First-principles data

crystal; space group; system; method; remark; result
cubic O₃Sc₂; -; F dopant on an O site; HSE; -; "ε(+/0) − Ev 5.38 eV; Ec − ε(+/0) 0.34 eV; ε(0/-) − Ev 5.58 eV; Ec − ε(0/-) 0.14 eV"
GaInO₄Zn; P2/m, no. 10; Sn dopant on an In site neighboring a Ga-site vacancy, an ordered alloy; HSE; "the host may rearrange around Sn_In–v_Ga(+1); the host may rearrange around v_Ga(0); v_Ga can rearrange into a lower defect"; Eb ((Sn_In-V_Ga)⁺ formed from Sn_In⁺ + V_Ga⁰, isolated defects minus complex) -0.03 eV
chalcopyrite CuFeS₂ (1 0 1) surface; -; Cu termination above S and Cu, from the bulk band edges; r²SCAN; -; VBM depth below vacuum 5.78 eV
In₆O₁₂Te; R3̄, no. 148; Sb dopant on a Te site, in the growth that favours it most; r2SCAN with HSE06 band edges; -; "formation energy at the VBM for charge state +1 1.77 eV; formation energy at the VBM for charge state 0 1.84 eV; formation energy at the VBM for charge state -1 2.75 eV"
BeS₄Zn₃; I4̄2m, no. 121; Li dopant on a Be site; r2SCAN with HSE06 band edges; -; "ε(0/-) − Ev 0.41 eV; Ec − ε(0/-) 3.59 eV"
BaIn₂O₄; P2₁/m, no. 11; O-site vacancy, site 2e at 0.64 0.25 0.07; DD-RSH-CAM; further charges may be stable; "ε(2+/+) − Ev 3.66 eV; Ec − ε(2+/+) 1.36 eV; ε(+/0) − Ev 3.84 eV; Ec − ε(+/0) 1.18 eV"
CNZr₂ (1 0 0) surface; P4/mmm, no. 123; a half-occupied layer of ZrC termination above ZrN; r²SCAN; -; WF 3.05 eV
CuMnO₄V (1 0 0) surface; Cmcm, no. 63; a half-occupied layer of O termination above CuMnVO₂, 2 O and CuMnVO₂; r2SCAN+U; -; surface formation energy 0.65 J/m²
AlO₉V₃; C2/c, no. 15; H interstitial; r2SCAN with HSE06 band edges; -; "zero-phonon transition energy for hole capture by the q = 0 defect 2.74 eV; dFC (hole capture, initial charge state 0) 0.73 eV; average vibrational quantum for hole capture by a center of charge 0 108 meV; lower bound on the Huang–Rhys factor S for hole capture in charge state 0 6.8; classical nonradiative hole-trapping barrier (defect charge 0 before capture) 1.38 eV; luminescence peak if a centre of charge 0 captures a hole radiatively 2.01 eV"
orthorhombic O₅TiY₂; -; O-site vacancy, site 4c at 0.27 0.25 0.38; r2SCAN with HSE06 band edges; further charges may be stable; full width at half maximum of the emission band at room temperature for hole capture at charge +1 0.67 eV
InO₃Si; P3̄1m, no. 162; H interstitial; r2SCAN with HSE06 band edges; -; "zero-phonon transition energy for hole capture by the q = -1 defect 2.84 eV; dFC (hole capture, initial charge state -1) 1.30 eV; luminescence peak if a centre of charge -1 captures a hole radiatively 1.55 eV; full width at half maximum of the emission band at room temperature for hole capture at charge -1 0.66 eV"
Ba₂BiMgSb (0 1 0) surface; Cmc2₁, no. 36; Ba termination above Bi, from the bulk band edges; r2SCAN+rVV10; -; E_vac − E_CBM 2.18 eV